DFT results

Calculations on Ca3AsP (space group #15) with r2SCAN+rVV10 shifted to the HSE06 gap yield a refractive index at 589 nm in a direction 47° from the a axis of 3.14, a refractive index (589 nm, 42° from c) of 3.25 and a RI at 589 nm (along b) of 3.26.

With DFT (r2SCAN), we obtain for Ba2CmO4 (space group #55) an avg. Bader vol. (Ba) of 24.0 Å3, a Bader basin volume averaged over Cm sites of 16.6 Å3 and an avg. Bader vol. (O) of 15.9 Å3.

Calculations on Cs2ThU3O12 (space group #166) with DFT (r2SCAN) yield an EFG V_zz (Cs) of -0.23 ×10²¹ V/m², a η_Q(Cs) of 0.00, a size of the Cs NMR quadrupolar coupling C_Q of 0.019 MHz, a highest zero-field quadrupole resonance frequency of the Cs nuclei of 0.004 MHz, an EFG V_zz (Th) of 12.2 ×10²¹ V/m² and a η_Q(Th) of 0.00.

With DFT (r2SCAN), we obtain for Sc4As2SeS (space group P2/m) a DOS(E_F) of 0.40 per eV per atom.

With DFT (r2SCAN), we obtain for Sm2PdGa12 (space group #125) a G of 45.1 GPa, a Young modulus of 114 GPa, a Poisson's ratio of 0.27, a density of 7.34 g cm⁻³, a hydrostatic bulk modulus of 80.3 GPa and an A_U of 0.20.

With DFT (r2SCAN), we obtain for MgAg2ZnGa2 (space group #11) a R(450 nm) of 72 %, a R(550 nm) of 71 %, a R(633 nm) of 69 % and a R(650 nm) of 70 %.

Calculations on Sr2Co(BO3)2 (space group #12) with r2SCAN+U yield an antiferromagnetic-to-paramagnetic transition temperature of 7.5 K, a mean-field critical temperature of 22 K and a T_CW of -21 K.

Calculations on Rb2AgAsS4 (space group Fddd) with hybrid DFT (HSE06) yield a calculated energy gap of 2.72 eV.